DFT results

compound; space group; case; method; remark; result
Cs2SeF2BrCl3; Fmm2, No. 42; -; r2SCAN; doubtful: the cell and its end members may not have kept one structure; energy relative to the composition-weighted average of Cs2SeF2Cl4 and Cs2SeF2Br4 in their I4/mmm forms 2.225 meV per atom
dihafnium nitride; I41/amd, No. 141; -; TM; -; near-Fermi-level density of states (DOS, window half-width ≈ 0.2 eV) 0.416 states/eV per atom
Ta5Fe; P4/mmm, No. 123; (100) plane strained biaxially by -1.2%; LDA; -; "near-Fermi-level density of states (DOS, window half-width ≈ 0.2 eV) 0.871 states/eV per atom; DOS spin polarization near E_F 2.73 %; maximum local spin moment 0.543 Bohr magnetons"
HfZn3Ga3; R-3m; on the lattice of VZn3Ga3; r2SCAN; -; "mean nearest-neighbor separation 2.642 Å; avg. NN distance at the Hf site (12 neighbors) 2.680 Å"
Ti2Cr; Cmcm, No. 63; under 8 GPa; PET-OMAD-S (machine-learned potential); -; minimum optical phonon frequency ω_min at the Γ point (imaginary modes negative) 127.1 1/cm
Ga2PN; Pmc21, No. 26; -; HSE06; -; computed band gap 1.04 eV
Cs3AuI2; I4/mmm, No. 139; at the lattice parameters of Rb3AuI2; r2SCAN; -; "mean nearest-neighbor separation 3.561 Å; avg. NN distance at the Cs site (6 neighbors) 3.642 Å"
CuAgZnSiSe4; I-4, No. 82; -; HSE06; -; computed E_g^dir 1.441 eV
LaBi2O4I; P4/mmm, No. 123; -; r2SCAN; -; E_form -2.12 eV per atom
Y4Te3S4; C2/m, No. 12; -; r2SCAN; -; average volume per atom 27.9 Å³/atom
Ga6P3As2Sb; P3m1, No. 156; -; r2SCAN; -; average volume per atom 22.4 Å³/atom
Zr2TiS2Se4; C2/m, No. 12; -; r²SCAN+D3(BJ); -; computed band gap 0.36 eV